Computed values

With GGA-PBEsol, we obtain for ZrFeRhTl (space group F$\bar{4}$3m) a bulk modulus of 181 GPa.